Relaxed structures from a DFT study of Cl on O's site next to Zn on Cu's site in Cu2O (Pn-3m)

They can include metastable forms, forms that only their symmetry keeps from distorting, and reference structures, such as a clean host or a free molecule. Many lattices were held, and may come from another functional. Learned potentials proposed many of the starting structures, and made any amorphous part.

A supercell with the defect (1 Cl, 79 Cu, 39 O and 1 Zn atoms), relaxed in r2SCAN:
120
Lattice="-8.494 4.247 8.494 8.494 -8.494 4.247 8.494 4.247 8.494" pbc="T T T"
Cu 2.057 -0.023 2.074
O 3.204 -0.977 3.179
Cu 2.16 -2.085 4.217
Cu 0.008 -0.05 4.176
Cu 2.096 2.051 4.244
Cu 4.267 0.058 4.275
Cu 4.298 -4.216 4.43
Cu 6.205 -6.168 4.522
O 1.047 0.979 5.302
O -3.186 1.072 5.292
O 5.348 1.109 5.343
O 5.309 -3.078 5.467
Cu 8.427 -6.487 6.295
Cu 0.034 -2.085 6.298
Cu -2.079 0.038 6.333
Cu 6.399 -4.225 6.43
Cu 2.143 0.019 6.43
Cu 6.42 0.053 6.422
Cu -4.212 2.126 6.384
Cu 0.005 2.076 6.35
Cu 4.207 2.158 6.359
Cu 4.244 -2.015 6.514
O 7.495 -5.34 7.416
O 7.5 -1.083 7.408
O -0.977 -1.002 7.38
O -1.056 3.135 7.417
O -5.281 3.161 7.454
O 3.235 3.255 7.487
O 3.184 -0.969 7.588
Cu 7.007 1.859 8.445
Cu 6.398 -6.357 8.496
Cu 8.538 -4.28 8.493
Cu 6.424 -2.085 8.51
Cu 10.612 -2.136 8.472
Cu 0.074 0.016 8.495
Cu 4.338 0.127 8.525
Cu -2.121 2.103 8.508
Cu 2.181 2.149 8.509
Cu -4.221 4.239 8.497
Cu -0.017 4.197 8.497
Cu 4.226 -4.111 8.637
Cu 2.112 -2.08 8.603
Cu 8.604 -0.157 8.595
O 5.481 1.228 9.45
O 1.03 -3.208 9.591
O 9.571 -3.202 9.567
O 5.376 -3.091 9.637
O -3.197 1.065 9.581
O 1.138 1.062 9.571
O 9.734 0.886 9.661
Cu 6.404 -4.238 10.641
Cu -0.077 -2.116 10.591
Cu 8.496 -2.133 10.612
Cu 12.66 -2.032 10.581
Cu 6.408 0.071 10.551
Cu 8.585 2.049 10.561
Cu 0.014 2.079 10.613
Cu -4.238 2.155 10.643
Cu 4.363 2.194 10.552
Cu -2.125 4.219 10.612
Cu 2.123 4.184 10.641
Cu 2.057 -4.286 10.698
Cu 10.632 -4.235 10.661
Cu 4.249 -2.096 10.7
Cu -2.17 -0.024 10.652
Cu 2.118 -0.04 10.672
Cu 10.737 -0.098 10.812
Cu 6.27 4.363 10.788
O 7.471 3.168 11.536
O 7.408 -1.048 11.633
O -1.182 -1.149 11.713
O -1.091 3.117 11.657
O 3.22 3.122 11.678
O 3.116 -1.125 11.776
Cl 14.907 -4.386 11.914
O 11.778 -1.123 11.915
Cu 6.398 2.134 12.624
Cu 2.009 -2.24 12.749
Cu 6.371 -2.108 12.72
Cu -0.067 -0.08 12.71
Cu 4.226 -0.017 12.744
Cu 8.49 -0.003 12.692
Cu 2.135 2.055 12.708
Cu -0.017 4.176 12.705
Cu -2.143 2.131 12.796
Cu 4.245 4.219 12.751
Cu 2.046 6.396 12.819
Cu 10.623 -2.186 12.866
Cu 12.538 -4.112 13.008
O 0.896 -3.367 13.688
O 1.026 0.998 13.73
O 5.326 1.099 13.712
O 9.563 1.077 13.727
O 5.339 -3.186 13.797
O 1 5.249 13.798
O 9.502 -3.257 13.857
O 13.618 -3.015 14.107
Cu 4.22 -2.163 14.829
Cu 2.055 -0.08 14.805
Cu 6.373 0.026 14.777
Cu 0.005 2.063 14.826
Cu 4.253 2.148 14.791
Cu 2.147 4.172 14.771
Cu 8.459 -2.156 14.875
Cu 10.55 0.105 14.928
Cu 12.584 -1.952 15.145
Zn 0.181 6.188 15.258
O 3.109 -1.144 15.873
O 7.416 -1.031 15.877
O 3.192 3.176 15.9
O 11.525 -0.853 16.151
Cu 4.087 0.079 16.829
Cu 6.284 2.276 16.832
Cu 6.363 -2.113 16.939
Cu 8.512 0.016 16.934
Cu 0.254 7.858 16.929
Cu 4.237 4.263 16.977
Cu 2.281 6.278 17.104
O 5.061 1.299 17.773
Cu 6.442 0.004 18.229
